monoclinic KNa2Tl3Cl6 in #12
functional: r²SCAN + spin-orbit coupling
spin-orbit-induced spin splitting in the valence band: 0.00 meV
k-linear spin-splitting coefficient of the valence band: 0.00 eV Å
energy separation of the spin-split conduction bands: 0.00 meV
k-linear conduction-band spin-splitting coefficient: 0.00 eV Å

RbLaPo2 in R-3m
functional: r²SCAN + spin-orbit coupling
spin-orbit-induced spin splitting in the valence band: 0.00 meV
k-linear spin-splitting coefficient of the valence band: 0.00 eV Å
energy separation of the spin-split conduction bands: 0.00 meV
k-linear conduction-band spin-splitting coefficient: 0.00 eV Å

monoclinic K2TiI2Br4 in #12
functional: r²SCAN + spin-orbit coupling
spin-orbit-induced spin splitting in the valence band: 0.00 meV
k-linear spin-splitting coefficient of the valence band: 0.00 eV Å
energy separation of the spin-split conduction bands: 0.00 meV
k-linear conduction-band spin-splitting coefficient: 0.00 eV Å

monoclinic Na2Pb3CeSe6 in #12
functional: r²SCAN + spin-orbit coupling
spin-orbit-induced spin splitting in the valence band: 0.00 meV
k-linear spin-splitting coefficient of the valence band: 0.00 eV Å
energy separation of the spin-split conduction bands: 0.00 meV
k-linear conduction-band spin-splitting coefficient: 0.00 eV Å

C12H18BaN8O10 in C2
functional: r²SCAN + spin-orbit coupling
spin-orbit-induced spin splitting in the valence band: 0.00 meV
energy separation of the spin-split conduction bands: 0.00 meV

rhombohedral CaMg2WO6 in #146
functional: r²SCAN + spin-orbit coupling
spin-orbit-induced spin splitting in the valence band: 12 meV
energy separation of the spin-split conduction bands: 150 meV

orthorhombic YAuTe2 in #46
functional: r²SCAN + spin-orbit coupling
spin-orbit-induced spin splitting in the valence band: 81 meV
energy separation of the spin-split conduction bands: 130 meV
k-linear conduction-band spin-splitting coefficient: 3.1 eV Å

orthorhombic NaAgC5O5·2H2O in #57
functional: r²SCAN + spin-orbit coupling
spin-orbit-induced spin splitting in the valence band: 0.00 meV
k-linear spin-splitting coefficient of the valence band: 0.00 eV Å
energy separation of the spin-split conduction bands: 0.00 meV
k-linear conduction-band spin-splitting coefficient: 0.00 eV Å

trigonal Cs3Tl(SeO4)2 in #164
functional: r²SCAN + spin-orbit coupling
spin-orbit-induced spin splitting in the valence band: 0.00 meV
k-linear spin-splitting coefficient of the valence band: 0.00 eV Å
energy separation of the spin-split conduction bands: 0.00 meV
k-linear conduction-band spin-splitting coefficient: 0.00 eV Å

ZnAu2I4 in I-42m
functional: r²SCAN + spin-orbit coupling
spin-orbit-induced spin splitting in the valence band: 21 meV
k-linear spin-splitting coefficient of the valence band: 0.54 eV Å
energy separation of the spin-split conduction bands: 0.00 meV
k-linear conduction-band spin-splitting coefficient: 0.06 eV Å

monoclinic RbCaNbS4 in #11
functional: r²SCAN + spin-orbit coupling
spin-orbit-induced spin splitting in the valence band: 0.00 meV
k-linear spin-splitting coefficient of the valence band: 0.00 eV Å
energy separation of the spin-split conduction bands: 0.00 meV
k-linear conduction-band spin-splitting coefficient: 0.00 eV Å

monoclinic C14H8O3 in #15
functional: r²SCAN + spin-orbit coupling
spin-orbit-induced spin splitting in the valence band: 0.00 meV
k-linear spin-splitting coefficient of the valence band: 0.00 eV Å
energy separation of the spin-split conduction bands: 0.00 meV
k-linear conduction-band spin-splitting coefficient: 0.00 eV Å

monoclinic Rb3KAu2As2 in #6
functional: r²SCAN + spin-orbit coupling
spin-orbit-induced spin splitting in the valence band: 0.00 meV
energy separation of the spin-split conduction bands: 0.00 meV
k-linear conduction-band spin-splitting coefficient: 0.21 eV Å

rhombohedral K2HgGeBr6 in #146
functional: r²SCAN + spin-orbit coupling
spin-orbit-induced spin splitting in the valence band: 0.00 meV
energy separation of the spin-split conduction bands: 0.00 meV

monoclinic KHfSe2F in #11
functional: r²SCAN + spin-orbit coupling
spin-orbit-induced spin splitting in the valence band: 0.00 meV
k-linear spin-splitting coefficient of the valence band: 0.00 eV Å
energy separation of the spin-split conduction bands: 0.00 meV
k-linear conduction-band spin-splitting coefficient: 0.00 eV Å

monoclinic K2TlInBr4 in #10
functional: r²SCAN + spin-orbit coupling
spin-orbit-induced spin splitting in the valence band: 0.00 meV
k-linear spin-splitting coefficient of the valence band: 0.00 eV Å
energy separation of the spin-split conduction bands: 0.00 meV
k-linear conduction-band spin-splitting coefficient: 0.00 eV Å